DFT results

orthorhombic WMoO6 (space group Pmm2), under uniaxial strain of +1.5% in the [100] direction by HSE06@PBE => computed band gap 1.80 eV
Zr10Al3As3 (space group P-62m), on the lattice of Zr10Al3Sb3 by DFT (PBE) => computed band gap 0.00 eV
KScTi2O6 (space group Amm2) by HSEsol => computed band gap 3.99 eV
tetragonal In2AlN3 (space group I-4m2) by HSE06@PBE => computed band gap 1.35 eV
3C-SiC (space group F-43m), +2.25% isotropic strain within the (110) plane by HSE06@PBE => computed band gap 2.10 eV [measured: unstrained SiC (3C, F-43m): band gap = 2.39 eV]
rhombohedral Sb2STe2 (space group R3m), +1% isotropic strain within the (0001) plane by HSE06@PBE (remark: doubtful: the k-points may have missed a band edge, or a crossing of bands) => computed band gap 0.56 eV
Ge2SeS, two-dimensional structure by HSEsol => computed band gap 1.51 eV
orthorhombic Fe3Ni3Si2 (space group Pmmm), +1% isotropic strain within the (100) plane by DFT (PBEsol) => computed band gap 0.00 eV
Sn3Si (space group P-4m2), +1.6% uniaxial strain along [110] by WC => computed band gap 0.00 eV
monoclinic GeSi2O6 (space group C2), +1% isotropic strain within the (001) plane by HSEsol => computed band gap 6.38 eV
rhombohedral ScAlO3 (space group R32) by r²SCAN0 => computed band gap 7.57 eV
GeSi3O8 (space group P2/m), -1.2% uniaxial strain along [100] by PBE0 => computed band gap 6.23 eV
trigonal TiTaS3Te (space group P3m1) by DFT-LDA => computed band gap 0.00 eV
Ga2InP2As (space group Imm2) by HSE03 => computed band gap 1.44 eV
Mo2SSe3 (space group P3m1), +4.5% shear strain between [1-100] and [11-20] by GW (G₀W₀@PBE) => computed band gap 1.04 eV
monoclinic Ni2GeSi (space group P21/m), +2% (001) biaxial strain, out-of-plane dimension fixed by DFT (PBE) => computed band gap 0.00 eV
BaAl2HfO6 (space group P4/mmm) by DFT (PBEsol) => computed band gap 2.02 eV
hcp Ag (space group P63/mmc), +3% (0001) biaxial strain, out-of-plane dimension fixed by DFT (PBE) => computed band gap 0.00 eV [measured: unstrained Ag (Fm-3m): band gap = 0 eV (a metal, no gap)]
monoclinic HfSiO4 (space group C2/m) by HSEsol => computed band gap 6.52 eV [measured: HfSiO4 (amorphous): band gap = 6.0 eV]
B2 PdAl by WC => computed band gap 0.00 eV
beta-tridymite SiO2 (space group P63/mmc) by DFT (PBE) => computed band gap 5.31 eV [measured: SiO2 (quartz, P3121): band gap = 9.0 eV (approximate)]
orthorhombic SiSn (space group Imm2), -1.2% isotropic strain within the (001) plane by revTPSS => computed band gap 0.00 eV
Sr3Hf2O7 (space group I4/mmm), on the lattice of Sr3Ru2O7 by DFT (PBE) => computed band gap 3.93 eV
tetragonal Y2GaN3 (space group I4/mmm), same cell size and shape as Y2InN3 by DFT (PBEsol) => computed band gap 0.63 eV